Calculated properties

Q: What does r2SCAN give for NaMoF4 (space group P2/c)?
A: The net spin moment is 0.0 μB/atom.

Q: What does r2SCAN+U give for CuNiF4 (space group I41md)?
A: The density is 4.94 g cm⁻³.

Task: estimate the r2SCAN+rVV10 result for Cs$_{2}$TlBiCl$_{6}$ (space group Fm$\bar{3}$m).
Answer: net spin moment 0.0 μB/atom

Q: What does r2SCAN give for TiSCl (space group I$\bar{4}$m2)?
A: The maximum on-site magnetic moment is 0.72 μB, the μ$_{0M}$ is 0.00 T and the magnetic energy difference ΔE = E$_{other}$ − E$_{FM}$ (lowest-energy other order) is -8.7 meV per magnetic atom.

Q: What does r2SCAN+U give for Fe2GeO5 (space group P1)?
A: The maximum on-site magnetic moment is 3.95 μB, the μ$_{0M}$ is 0.72 T and the magnetic energy difference ΔE = E$_{other}$ − E$_{FM}$ (lowest-energy other order) is -134 meV per magnetic atom.

Task: estimate the r2SCAN+rVV10 result for Li4Cu3Cr6Se12 (space group P1).
Answer: formation energy -0.8 eV/atom

Task: estimate the HSE06 result for Hg$_{3}$SbAsS$_{3}$ (space group P3).
Answer: calculated E$_{gap}$ 2.1 eV

Task: estimate the r2SCAN result for CoNiB (space group Fmmm).
Answer: atomic volume 9 Å³/atom

Q: What does r2SCAN+rVV10 give for Cs2AgIrCl6 (space group Fm-3m)?
A: The net spin moment is 0.0 μB/atom.

Q: What does PBE give for MnCr$_{3}$N$_{4}$ (space group P$\bar{6}$m2) (no spin)?
A: The formation energy is -0.4 eV/atom.

Task: estimate the r2SCAN+U result for MnV2O5 (space group P-1).
Answer: atomic volume 12 Å³/atom

Task: estimate the r2SCAN+rVV10 result for TlInCl$_{2}$ (space group Pnma).
Answer: formation energy -1.1 eV/atom

Q: What does r2SCAN give for LiLaSnP$_{2}$ (space group P2$_{1}$/m)?
A: The density is 4.19 g cm⁻³, the decomposition energy ΔE$_{d}$ (compound minus competing phases) is 47 meV per atom and the atomization energy per atom is 4.04 eV/atom.

Task: estimate the r2SCAN result for LaICl (space group C2/m).
Answer: atomic volume 38 Å³/atom

Q: What does G0W0@HSE06 give for SrCaPb (space group F$\bar{4}$3m) (start: HSE06)?
A: The smallest direct quasiparticle gap from G0W0 on top of HSE06 is 1.37 eV and the excess of the smallest direct quasiparticle bandgap over the fundamental one in one-shot GW from HSE06 is 0.08 eV.

Q: What does r2SCAN give for LaSbF$_{8}$ (space group P$\bar{1}$)?
A: The atomic volume is 21 Å³/atom.